First-principles data

r²SCAN predicts that hafnium palladium germanide (HfPd6Ge6) (P6/mmm) has a density of electronic states g(E) within roughly 0.4 eV on either side of the Fermi level of 0.465 states/eV per atom.

TM predicts that tantalum tungsten vanadium sulfide (Ta2WVS8) (Imm2) (under an applied pressure of 0.5 GPa) has a density of electronic states g(E) within roughly 0.4 eV on either side of the Fermi level of 0.538 states/eV per atom.

GGA-PBEsol predicts that C14 TiCr2 (P6_3/mmc) has a density of electronic states g(E) within roughly 0.4 eV on either side of the Fermi level of 0.760 states/eV per atom.

BEEF-vdW predicts that zirconium palladium germanide (ZrPd2Ge3) (I4/mmm) (same cell size and shape as ZrNi2Ge3) has a density of electronic states g(E) within roughly 0.4 eV on either side of the Fermi level of 0.340 states/eV per atom.

LAK gives silver(I) oxide (Ag2O) (Pnma) a density of electronic states g(E) within roughly 0.4 eV on either side of the Fermi level of 0.198 states/eV per atom.

GGA-PBEsol gives titanium niobium vanadium oxide (Ti2NbVO8) (P2/m) (under biaxial strain of +1% in the (001) plane) a density of electronic states g(E) within roughly 0.4 eV on either side of the Fermi level of 0.360 states/eV per atom, a DOS spin polarization near E_F of 70.52 %, a largest local spin magnetic moment μ_spin of 1.532 Bohr magnetons, an elastic strain energy of 1.692 meV atom⁻¹ and a mean in-plane normal stress in the tension-positive convention of 2.812 GPa.

r²SCAN predicts that cadmium tin arsenide (CdSnAs2) (Ama2) has a density of electronic states g(E) within roughly 0.4 eV on either side of the Fermi level of 0.103 states/eV per atom.

GGA-PBEsol gives MnPd11 (Immm) (remark: not the ground state) a density of electronic states g(E) within roughly 0.4 eV on either side of the Fermi level of 1.456 states/eV per atom, a DOS spin polarization near E_F of 9.02 %, a shear modulus (VRH average) of 60.19 GPa, a Young's modulus (Voigt–Reuss–Hill average) of 163.8 GPa, a largest local spin magnetic moment μ_spin of 3.879 Bohr magnetons and a Poisson's ratio (Voigt–Reuss–Hill average) of 0.361.

r2SCAN-L predicts that HfZr2PdNi3Sb4 (Pm) (under biaxial strain of +1.6% in the (001) plane) has a density of electronic states g(E) within roughly 0.4 eV on either side of the Fermi level of 0.477 states/eV per atom.

LAK gives Si2CGe (Cm) (under biaxial strain of +1.5% in the (001) plane) a density of electronic states g(E) within roughly 0.4 eV on either side of the Fermi level of 0.047 states/eV per atom.

r2SCAN+rVV10 predicts that tantalum niobium tungsten telluride (TaNb2WTe8) (Imm2) has a density of electronic states g(E) within roughly 0.4 eV on either side of the Fermi level of 0.598 states/eV per atom.

DFT-LDA predicts that RuIrNi4Al2C (P4/mmm) (+3.6% axial strain along [110] at fixed cross-section) has a density of electronic states g(E) within roughly 0.4 eV on either side of the Fermi level of 0.699 states/eV per atom.

r2SCAN+rVV10 gives C6H10Te6 (C2) (under an applied pressure of 6 GPa) a density of electronic states g(E) within roughly 0.4 eV on either side of the Fermi level of 0.149 states/eV per atom.

GGA-PBEsol predicts that Sc8B2N2Se3S (C2/m) has a density of electronic states g(E) within roughly 0.4 eV on either side of the Fermi level of 0.247 states/eV per atom.

r²SCAN predicts that MgNiPt3S5O3 (Cm) has a density of electronic states g(E) within roughly 0.4 eV on either side of the Fermi level of 0.392 states/eV per atom.

GGA-PBEsol predicts that lanthanum iridium oxide (La4IrO7) (C2/m) (under an applied pressure of 8 GPa) has a density of electronic states g(E) within roughly 0.4 eV on either side of the Fermi level of 0.222 states/eV per atom.

r2SCAN+D3(BJ) gives C18H12CuS12 (P-1) ((010) biaxial strain, ε_∥ = +1.5%, ε_⊥ = 0) a density of electronic states g(E) within roughly 0.4 eV on either side of the Fermi level of 0.141 states/eV per atom, an elastic strain energy of 1.115 meV atom⁻¹ and a mean in-plane normal stress in the tension-positive convention of 0.837 GPa.

WC gives magnesium nickel telluride (MgNi2Te3) (P6_322) a density of electronic states g(E) within roughly 0.4 eV on either side of the Fermi level of 0.630 states/eV per atom.

GGA-PBEsol gives Nb3Ru5Ni4 intermetallic (Pmmm) ((100) biaxial strain, ε_∥ = -3%, ε_⊥ = 0) a density of electronic states g(E) within roughly 0.4 eV on either side of the Fermi level of 0.775 states/eV per atom, an elastic strain energy of 48.36 meV atom⁻¹ and a mean in-plane normal stress in the tension-positive convention of -21.09 GPa.

PBEsol+D3(BJ) gives calcium tin cadmium oxide (CaSn2Cd3O6) (P4mm) a density of electronic states g(E) within roughly 0.4 eV on either side of the Fermi level of 0.148 states/eV per atom.

GGA-PBEsol gives Cr2NiAu intermetallic (P4/mmm) (+2.4% axial strain along [110] at fixed cross-section) a density of electronic states g(E) within roughly 0.4 eV on either side of the Fermi level of 1.097 states/eV per atom, a largest local spin magnetic moment μ_spin of 2.200 Bohr magnetons, an elastic strain energy of 7.337 meV atom⁻¹ and a uniaxial stress σ (positive in tension) of 7.314 GPa.

r²SCAN gives Sn3Si3C4Ge2 (Cm) (under biaxial strain of -0.8% in the (001) plane) a density of electronic states g(E) within roughly 0.4 eV on either side of the Fermi level of 0.120 states/eV per atom, an elastic strain energy of 1.764 meV atom⁻¹ and a mean in-plane normal stress in the tension-positive convention of -1.938 GPa.

TASK gives Ti2Nb2FeAl7 intermetallic (Imm2) a density of electronic states g(E) within roughly 0.4 eV on either side of the Fermi level of 0.500 states/eV per atom.

DFT-LDA gives CrRhNi2 (F222) (+2.4% biaxial strain in the (001) plane, other dimensions held) a density of electronic states g(E) within roughly 0.4 eV on either side of the Fermi level of 1.421 states/eV per atom and a largest local spin magnetic moment μ_spin of 1.363 Bohr magnetons.